First-principles data

crystal & method & remark & result \\
\hline
gas-phase reaction Hf(NEtMe)4 + H2S → Hf(NEtMe)3(SH) + HNEtMe & ωB97M-V//PBE0-D3(BJ) & not checked against measurements & reaction enthalpy at 298 K -42.4 kJ/mol; Gibbs energy of reaction at 298 K and 1 bar -51 kJ/mol; Gibbs energy of reaction at 500 K and 1 bar -59 kJ/mol; Gibbs energy of reaction at 700 K and 1 bar -67 kJ/mol \\
SbF$_{2}$ + Cl⁻ channel of DEA to gaseous SbF$_{2}$Cl & PBE0-D3(BJ)//ωB97X-D3(BJ) & not checked against measurements & thermochemical threshold energy at 0 K 0.09 eV \\